{"formula": "monoclinic Ge2S3Se", "sg": "Cm", "case": "arsenic incorporated on the selenium sublattice, 1-in-6 replacement", "xc": "MACE-MPA-0 (machine-learned potential)", "remark": "doubtful: it includes the strain energy of another functional's geometry", "ΔE_sub [eV]": 0.95}
{"formula": "PdCo3SiGe3", "sg": "Cm", "case": "(010) surface, 8.9 Å film", "xc": "HSE12s", "electronic density of states near the Fermi level (within about 0.2 eV) [states/eV per atom]": 0.229}
{"formula": "(010)-oriented triclinic CsVSSe2 surface", "sg": "P-1", "case": "6.6 Å thick layer", "xc": "DFT (LDA)", "largest on-site spin moment [μ_B]": 0.000}
{"formula": "tetragonal Ti2Ni2Ag", "sg": "P4/mbm", "case": "zirconium incorporated on the titanium sublattice, 1-in-12 replacement", "xc": "hybrid DFT (HSE06)", "electronic density of states near the Fermi level (within about 0.4 eV) [states/eV per atom]": 0.532}